Computed values

formula & space group & case & method & result \\
\hline
ScCu₂Al & Fm-3m, cubic & W dopant on a Sc site (W_Sc), 1 in 8 & DFT-PBEsol & substitution energy 2.23 eV \\
CaRhNiSi2 & I-4m2 & neutral O interstitial, 25-atom cell & TASK & density of states within about 0.4 eV of the Fermi level 0.447 states/eV per atom \\